crystal, symmetry, system, functional, remark, result
trigonal Au2 Ga2 Sn1, P3m1, -, DFT-PBEsol, -, average DOS within approximately ±0.2 eV of the Fermi level 0.405 states/eV per atom
orthorhombic Al1 Ga3 N1 P3, Amm2, -, GFN1-xTB (tight binding), -, softest optical mode frequency at q = 0 (negative if unstable) 68.48 cm-1
tetragonal ordered MnIr2Ga0.5Al0.5, P4/mmm, -, rVV10, -, formation energy from the elements -0.40 eV per atom
Ta2Ru2SiGe, Pm, -, r2SCAN+rVV10, -, formation energy from the elements -0.25 eV per atom
hexagonal Mg2 O5 Sc2, P63/mmc, -, HSE06+BSE, -, E_b^exc of the direct-exciton ground state 0.781 eV; index of refraction at 589 nm (excitons included) 1.911
UCo2Ge2, I4/mmm, +2.4% biaxial strain in the (001) plane, DFT-PBEsol, without LO-TO splitting, highest-frequency Γ mode without LO–TO splitting 295 cm-1
tetragonal Au1 Nb8, I4/mmm, -, PET-OMAD-S (machine-learned potential), -, mean atomic volume 17.5 Å³/atom
trigonal Al1 Cu1 F6, P-3, -2.4% isotropic strain within the (0001) plane, hybrid DFT (HSE06), doubtful, maximum local spin moment 1.232 μ_B